DFT results

Compound; Space group; Case; Theory; Remark; Result
CSe2; Pa-3; -; rev-vdW-DF2; -; "direction-averaged hole mass m_h (harmonic mean) 1.141 m₀; polycrystalline shear modulus in the Voigt-Reuss-Hill approximation 3.24 GPa; Young's modulus (Voigt–Reuss–Hill average) 8.41 GPa; stiffness matrix element C11 9.97 GPa; stiffness matrix element C12 5.34 GPa"
C2 Cu2 N2 S1 Se1; #156; -; vdW-DF3-opt1; -; cell volume per atom 17.9 A^3/atom
Cd2 S1 Se1; #166; +1.5% shear strain between [1-100] and [11-20]; rev-vdW-DF2; -; "energy relative to the unstrained structure 0.418 meV/atom; shear stress σ_s 0.428 GPa"
Li8TeSe3O16; P2; -; GW (G0W0@r2SCAN); -; theoretical E_gap 5.26 eV
Cu1 F6 In1 Li2; #146; -; SevenNet-0 (machine-learned potential); -; K_0 47 GPa
L12 TiCo3; Pm-3m; +3% biaxial strain in the (110) plane; DFT (PBEsol); doubtful; DOS near E_F (about ±0.2 eV) 1.195 states/eV per atom
Cl2 O1; #141; at 0.5 GPa; rev-vdW-DF2; -; theoretical direct gap E_g,dir 0.928 eV
Mo3 S8 V1; #187; -0.75% biaxial strain in the (0001) plane; vdW-DF2; -; "DOS near E_F (about ±0.4 eV) 0.136 states/eV per atom; spin polarization near E_F -37.42 %; highest spin magnetic moment among all atomic sites 1.056 Bohr magnetons; energy relative to the unstrained structure 1.520 meV/atom; ⟨σ_∥⟩ (tension positive) -1.642 GPa"
Pt2CuGa; P4/mmm; -; HSE06 hybrid DFT; doubtful; Fermi velocity averaged over the Fermi surface 6.516 10⁵ m/s
Co1 Cu1 Pt4 Ru2; #123; -1.5% biaxial strain in the (001) plane; DFT (PBEsol); -; cell volume per atom 13.5 A^3/atom
In1 N8 Sc1 Y6; #10; -; r2SCAN meta-GGA; -; median photon energy of the optical transitions 5.276 eV
Au1 Cr2 Ni1; #123; +1.2% uniaxial strain along [110]; PET-OMat-S (machine-learned potential); -; cell volume per atom 12.9 A^3/atom
At1 C1 N1; #160; -; rVV10; -; K_0 20 GPa
Ba1 O8 Sn1 V2; #164; -; TASK; doubtful; direction-averaged hole mass m_h (harmonic mean) 2.109 m₀
Ni1 O2 Zn1; #160; spins parallel; WC; -; cell volume per atom 11.3 A^3/atom
B1 C1 Sc6; #10; -; r2SCAN meta-GGA; -; "shortest B–neighbor distance in the first coordination shell 2.395 Å; largest B–ligand distance in the first coordination shell 2.396 Å"
Cu2 In1 Li6; #71; -; DFT (PBEsol); -; DOS near E_F (about ±0.2 eV) 0.359 states/eV per atom
Al2 As3 In1; #44; -; DFT-LDA; -; K_0 69 GPa
Hg5 Se5 Te1 Zn1; #25; -; DFT (PBEsol); -; formation enthalpy -0.24 eV atom⁻¹
C6 Cl6; #14; -; DD-PBE0; -; theoretical E_gap 5.77 eV
Cu3 Zr5; #123; +1% biaxial strain in the (001) plane; r2SCAN meta-GGA; -; "optical reflectance for 589 nm light 56.17 %; refractive index at 589 nm 3.097; k at 589 nm 3.388; refractive index at 193 nm 1.175; k at 193 nm 1.992"
Zr2MnZn; P4/mmm; -; r2SCAN+rVV10; -; formation enthalpy -0.09 eV atom⁻¹
Br1 I2 Pt1; #15; +1% biaxial strain in the (001) plane; HSE06 hybrid DFT; -; largest I–ligand distance in the first coordination shell 3.478 Å
C4H7I2NS2; #9; +0.8% uniaxial strain along [010]; DFT (PBEsol); without LO-TO splitting; top zone-centre optical mode 3053 cm^-1
Co3 Pd2; #123; on the lattice of Co3Ni2; HSE06 hybrid DFT; -; "DOS near E_F (about ±0.2 eV) 0.353 states/eV per atom; spin polarization near E_F -38.24 %; highest spin magnetic moment among all atomic sites 2.214 Bohr magnetons"
Pb1 Se1 Sn1 Te1; #160; -; rVV10; -; formation enthalpy -0.44 eV atom⁻¹
RbPdF6; R-3m; -; r2SCAN meta-GGA; -; theoretical E_gap 0.00 eV
Ti4O5; I4/m; +1% biaxial strain in the (001) plane; GFN1-xTB (tight binding); -; cell volume per atom 10.0 A^3/atom
Ta4VMn5; P4/mmm; +1% biaxial strain in the (001) plane; DFT (PBEsol); -; cell volume per atom 13.6 A^3/atom
Cd5 O6 Zn1; #157; -; M05-2X; -; theoretical direct gap E_g,dir 4.144 eV
C1 Co6 Hf2; #225; spins ferromagnetic; DFT-LDA; doubtful: it includes the strain energy of another functional's geometry; formation enthalpy -0.47 eV atom⁻¹
C2 Cu1 K1; #123; -; r2SCAN meta-GGA; -; formation enthalpy 0.17 eV atom⁻¹